Q: What does HISS+SOC give for the (100) surface of CdHg2SeTe2 (Imm2) (9.0 Å film)?
A: The electron affinity is 4.24 eV.

Q: What does BEEF-vdW give for the (010) surface of monoclinic CsSnF2Br (Cm, #8) (slab thickness = 7.1 Å)?
A: The electron affinity is 2.56 eV.